Task: estimate the r2SCAN meta-GGA result for a (101) slab of orthorhombic yttrium gallium phosphide Y2GaP [Cmcm].
Answer: surface energy γ 0.98 J/m²

Q: What does r2SCAN meta-GGA give for cubic intermetallic V6FeNi [Pm-3]?
A: The bulk modulus K is 199 GPa.

Q: What does r2SCAN+rVV10 give for the (001) surface of AgCu2GeTe4 [I-42m]?
A: The work function Φ is 5.31 eV.

Task: estimate the r2SCAN+rVV10 result for monoclinic bismuth indium selenide Bi3InSe6 [Pm].
Answer: bulk modulus K 34 GPa

Task: estimate the the study of adsorption in HSE06 (starting from r2SCAN's structures) result for a (100) slab of orthorhombic Ge1 O4 Sn1 [Cmmm].
Answer: E_ads of CO (HSE06) -0.50 eV

Task: estimate the GW (G₀W₀@r2SCAN) result for CsZr2I9 [P2/c] (start: r²SCAN).
Answer: calculated Eg 3.26 eV

Q: What does r2SCAN+rVV10 give for a (31-3) slab of monoclinic Ag1 Cd2 Ga1 S2 Se2 [Cm]?
A: The surface energy γ is 0.43 J/m².

Q: What does r2SCAN meta-GGA give for orthorhombic Ge1 Pd4 Sb1 [Pnma]?
A: The enthalpy of formation is -0.47 eV per atom.